- GdAlWO6 in No. 33: hybrid DFT (HSE06) theoretical minimum direct band gap 4.91 eV